First-principles data

DFT-r2SCAN predicts that hexagonal SnTaN2 (P63/mmc) has a modulus of rigidity of 100 GPa and a Young's modulus (Y) of 253 GPa.
r2SCAN+rVV10 gives ZnGe4(AsO4)6 (R-3) a modulus of rigidity of 52 GPa and a Young's modulus (Y) of 130 GPa.
DFT-r2SCAN gives rhombohedral Ba6Mg19Al4 (R3m) a modulus of rigidity of 24 GPa and a Young's modulus (Y) of 58 GPa.
DFT-r2SCAN gives PbGeO3 (R-3) a modulus of rigidity of 23 GPa and a Young's modulus (Y) of 57 GPa.
r2SCAN+rVV10 gives monoclinic Hg4Cd5ZnTe2S8 (C2) a modulus of rigidity of 16 GPa and a Young's modulus (Y) of 44 GPa.
Experimentally, PbSe (Fm-3m) has a shear modulus of 25.3 GPa (rock salt, ultrasonic sound velocity) and a Young's modulus of 64.8 GPa. r2SCAN+rVV10 predicts that rock-salt PbSe (Fm-3m) has a modulus of rigidity of 31 GPa and a Young's modulus (Y) of 77 GPa.
DFT-r2SCAN gives triclinic NaZnAl13Te20 (P1) a modulus of rigidity of 15 GPa and a Young's modulus (Y) of 37 GPa.
DFT-r2SCAN predicts that Li2Y14IrO14I19 (P-1) has a modulus of rigidity of 21 GPa and a Young's modulus (Y) of 51 GPa.
r2SCAN+rVV10 predicts that LaGa3Te6 (C2/c) has a modulus of rigidity of 19 GPa and a Young's modulus (Y) of 47 GPa.
r2SCAN+rVV10 gives trigonal Pt2B (P-3m1) a modulus of rigidity of 56 GPa and a Young's modulus (Y) of 156 GPa.
DFT-r2SCAN predicts that monoclinic SrHf20S12 (P2/m) has a modulus of rigidity of 71 GPa and a Young's modulus (Y) of 176 GPa.
Measurements on CoAl (B2, Pm-3m) find a Young's modulus of 294 GPa. DFT-r2SCAN gives cubic CoAl (P213) a modulus of rigidity of 94 GPa and a Young's modulus (Y) of 231 GPa.